First-principles data

trigonal CrNiSb2 (chromium nickel antimonide) (space group P-3m1); DFT (r2SCAN); compression modulus: 90 GPa
Zn(O2)F2 (space group P2/c); r2SCAN+rVV10; mh* (DOS): 29 m₀; 300 K effective density of valence-band states NV: 3.8e+21 cm⁻³; energy offset ΔE to the next same-spin valence band: 0.00 eV
trigonal CaScNpO6 (calcium scandium neptunium oxide) (space group P-31c); hybrid DFT (HSE06); theoretical min. direct gap: 3.07 eV; theoretical electronic band gap Eg with SOC included: 2.75 eV; theoretical direct gap Eg,dir with spin-orbit coupling included: 2.75 eV
tetragonal Sr-Zn compound SrZn12 (space group I4/mmm); DFT (r2SCAN); interband part of Im ε(ω) at a photon energy of 0.5 eV: 103; interband part of Im ε(ω) at a photon energy of 0.75 eV: 71; interband part of Im ε(ω) at a photon energy of 1 eV: 54; interband part of Im ε(ω) at a photon energy of 1.25 eV: 40; interband part of Im ε(ω) at a photon energy of 1.5 eV: 43; interband part of Im ε(ω) at a photon energy of 2 eV: 33
InAl2CrS6 (space group C2/c); r2SCAN shifted to the HSE06 gap; theoretical onset energy in excess of the band gap Eg: 0.23 eV; direct absorption edge (α = 10 μm⁻¹): 2.97 eV; 589 nm absorption coefficient due to k-conserving transitions: 0.00 per μm; ideal solar conversion efficiency of a 0.5 micron thick PV cell without phonon-assisted absorption: 14.0 %
orthorhombic Ba2MnScS5 (barium manganese scandium sulfide) (space group Cmc21); r2SCAN+rVV10; zz component of the Mn electric-field-gradient tensor in its principal axis system: 8.48 ×10²¹ V/m²; Mn-site field-gradient asymmetry parameter: 0.40; magnitude of CQ(Mn): 67.7 MHz; highest Mn NQR frequency: 19.7 MHz; zz component of the Sc electric-field-gradient tensor in its principal axis system: 2.12 ×10²¹ V/m²; Sc-site field-gradient asymmetry parameter: 0.63
tetragonal Y-Ni-Ag-Sn compound Y2Ni3AgSn4 (space group P-4m2), Sn-119 Mossbauer data; DFT (r2SCAN); mean isomer shift δ with respect to CaSnO3 or SnO2: 1.64 mm/s
monoclinic Tl3LaPu2S6 (thallium lanthanum plutonium sulfide) (space group C2/m); r2SCAN+rVV10; theoretical min. direct gap: 0.93 eV
monoclinic Cs3ThI7 (cesium thorium iodide) (space group Cm); r2SCAN+rVV10; zz component of the Th electric-field-gradient tensor in its principal axis system: -4.65 ×10²¹ V/m²; Th-site field-gradient asymmetry parameter: 0.87; magnitude of CQ(Th): 350 MHz; highest Th NQR frequency: 94.5 MHz
orthorhombic Na2PO2N (space group Cmc21); hybrid DFT (HSE06); theoretical bandgap energy: 5.30 eV
triclinic C5H6AgClN2O4 (space group P-1); r2SCAN+rVV10; electron DOS mass mde: 5.6 m₀; effective conduction band density of states (300 K): 3.3e+20 cm⁻³; energy separation to the next conduction band: 0.17 eV; valence-band hole effective mass: 4.0 m₀; mh* (DOS): 7.1 m₀; 300 K effective density of valence-band states NV: 4.7e+20 cm⁻³
LaYIn2Se4 (space group P2/m); r2SCAN+rVV10; hydrostatic pressure coefficient of the energy gap: -166 meV/GPa; theoretical volume deformation potential of the band gap aV: 6.67 eV; theoretical aV (lowest direct gap): 6.51 eV; incompressibility K: 40.3 GPa
rhombohedral Ca-Pd-Au compound Ca2Pd3Au (space group R-3m); DFT (r2SCAN); theoretical electronic band gap Eg with SOC included: 0.00 eV
monoclinic Na3CuSnSe4 (sodium copper tin selenide) (space group P21/c); r2SCAN+rVV10; average QTAIM charge of Na: 0.86 e; average QTAIM charge of Cu: 0.36 e; average QTAIM charge of Sn: 1.25 e; average QTAIM charge of Se: -1.05 e
Ca2MgMnSe4 (space group P2/m); DFT (r2SCAN); effective mass of electrons: 0.80 m₀
triclinic C9H14O3 (space group P-1); hybrid DFT (HSE06); theoretical bandgap energy: 4.50 eV